DFT results

compound; space group; system; method; remark; result
GaFeU; #189; +0.8% strain applied along the [0001] axis; PBEsol; -; average Poisson strain -0.332 %
Ge7Si; P-4m2; +2% uniaxial strain along [100]; r2SCAN; -; volume 22.7 Å^3/atom
PdCu2Si; P4/mmm; -; PET-OMat-S (machine-learned potential); without LO-TO splitting; highest Γ-point phonon frequency 232 cm^-1
Cu14MnGe; #123; -; SevenNet-l3i5 (machine-learned potential); -; formation enthalpy 0.06 eV per atom